First-principles data

Within HSE, Rh2ZnAl (Fm-3m) (under uniaxial strain of +2% in the [001] direction) is found to have a calculated band gap of 0.00 eV.
GaNbO4 (Pnc2) was studied in RPA@r²SCAN, where its energy relative to the C2/m structure equals 8.68 meV/atom.
Within PET-MAD-S 1.6 (machine-learned potential), Y2AlInO6 (Cm) (-3% equibiaxial strain in (100)) is found to have an energy relative to the unstrained cell of 20.58 meV/atom and a mean in-plane stress, positive in tension of -8.796 GPa.
LaYO3 (lanthanum yttrium oxide) (P-3m1) was studied in HSE06+BSE, where its refractive index at 589 nm with excitons equals 2.159.
TlAgSe (P4/nmm) (in the KAgSe lattice) was studied in r²SCAN+SOC, where its calculated band gap equals 0.54 eV.
Ca2In3GaTe8 (Pm) was studied in BLYP, where its volume equals 38.7 Å³ per atom.
Al2AsSb (R3m) (uniaxial ε_[11-20] = +1%, ε⊥ = 0) was studied in CAM-B3LYP, where its calculated band gap equals 3.71 eV.
Within BEEF-vdW, Ba2Au3Ga (Pmm2) is found to have a volume of 29.7 Å³ per atom.